According to B2GP-PLYP-D3(BJ)//ωB97X-D3(BJ), the gas-phase dissociative electron attachment e⁻ + IrClBr → IrBr + Cl⁻ (remark: not checked against measurements) has a thermodynamic threshold energy at 0 K of 0.35 eV.
At the optB88-vdW//rev-vdW-DF2 level, adsorbed CH2CHCHC on the Mo–Si-terminated t-MoSi2(110) surface (t = tetragonal) (remark: the same calculation in rev-vdW-DF2 missed its lab check) shows an energy of formation from CH4(g) and H2(g) of 3.45 eV.
At the optB88-vdW//r2SCAN+rVV10 level, the reaction Mo(NMe2)4 → Mo(NMe2)3* + NMe2* (Mo(NMe2)4 = tetrakis(dimethylamido)molybdenum) on bare (111) face of copper (0.88 nm² of surface per supercell) (remark: not checked against measurements) shows an annealed-surface reaction energy, separated reactants to adsorbed products of -1.53 eV.
According to HSE06 on r2SCAN geometries, an extra Ge atom in amorphous Al2O3 (charge +4, Fermi level at mid-gap, mean over cells' lowest sites) (remark: not checked against measurements; a learned potential made the glass) has a solution energy referenced to the isolated Ge atom of -0.99 eV.
According to B2GP-PLYP-D3(BJ)//ωB97X-D3(BJ), gaseous Ru(Me-amd)2 (name: bis(N,N'-dimethylacetamidinato)ruthenium) (remark: not checked against measurements; a ground state's spin is unsure) has an adiabatic ionization potential of 6.02 eV.
According to ωB97X-D3(BJ), gaseous SiCl3(NEt2)⁺ (doublet, cation of: trichloro(diethylamino)silane) has a Si partial atomic charge (Hirshfeld) of 0.42 e, a Hirshfeld net atomic charge on each chlorine of -0.01 e, a sum of Hirshfeld atomic charges over the diethylamido ligand of 0.59 e, a spin population (Hirshfeld) of the silicon atom of 0.03, a spin population (Hirshfeld) of each chlorine atom of 0.03 and a NEt2 Hirshfeld spin population of 0.93.
According to HSE06, Ga_Ge in rutile germanium oxide (P42/mnm) (ground-state configuration in each charge state) (remark: not checked against measurements) has an Ω_rel for q = -1 with EF at the valence-band maximum of 3.2 Å³, a relaxation volume for q = -1, EF at the CBM of -5.2 Å³, a biaxial strain coefficient of the formation energy ((001) plane, tensile strain positive) in charge state -1, Fermi energy at the valence-band maximum of -56 meV/% and a ∂E_form/∂ε for [100] uniaxial loading with free lateral relaxation, tensile strain positive, charge -1, Fermi energy at the VBM of -15 meV/%.
At the RPBE at r2SCAN's lattice level, the H_i-N_i associate in wurtzite aluminium nitride (P63mc) (Cs-symmetric defect, net charge -2) shows an average H–Al bond length (2 bonds of the defect H, 72-site supercell, single k-point) of 1.759 angstrom and a d(N–N) at the defect (72-site cell, 1 k-point) of 1.557 angstrom.
According to optB88-vdW on rev-vdW-DF2 geometries, an ordered monolayer of the amine C12H27N (R-NH2 → RNH2*, R = dodecyl) on bare Ru(0001) (4.54 molecules per nm², 2 per cell) (remark: this kind of calculation missed its lab check; such changes were mostly too negative; noisy by about 0.05 eV) has a work-function modification Δϕ due to the coating of -2.85 eV.
At the PBEsol on r2SCAN geometries level, Ru impurity in Ta (elemental tantalum) (P42/mnm) (remark: the same calculation in r2SCAN missed its lab check) shows an activation energy for interstitial diffusion at equilibrium, referenced to the most stable site of 4.36 eV.
According to r2SCAN, interstitial H in amorphous Sn-Zn oxide (Sn:Zn = 1:1) (charge 0, with H bonded to Zn at 1.69 Å, and 2.32 Å from the nearest O) (remark: a learned potential made the glass) has a Bader atomic charge of H of -0.14 e.
At the r2SCAN+rVV10 level, H2 adsorbed on amorphous SiO2 with 4.1 OH per square nanometre, following O-H* + MoO2Br2 → O-MoO2Br* + HBr (1.45 nm² of surface per supercell) (remark: one patch of a glass that a learned potential made; the slab has a lower form) shows an adsorption-induced dipole moment per cell, positive if its positive end points away from the surface of -0.07 e Å, a ΔZPE for adsorption of 0.06 eV and a harmonic-limit adsorption entropy at 250 °C, 1 bar of -77 J/(mol K).